Computed values

Compound & Symmetry & Theory & Elastic constant C13 [GPa] & Elastic constant C33 [GPa] & Elastic constant C44 [GPa] & Poisson's ratio (Hill average) & Longitudinal speed of sound in a polycrystal [km/s] & Transverse speed of sound in a polycrystal [km/s] \\
\hline
TiPtCu & P$\bar{6}$m2 & HSE06 & 88.86 & 365.9 & 9.83 & 0.423 & 4.414 & 1.615 \\